Formula & Space group & Method & Density [g/cm³] & Energy above competing phases [meV/atom] & Cohesive energy [eV/atom] & States at Fermi level [per eV per atom] \\
\hline
PdFeSb & P4/nmm & r2SCAN & 9.17 & 140 & 3.92 & 0.68 \\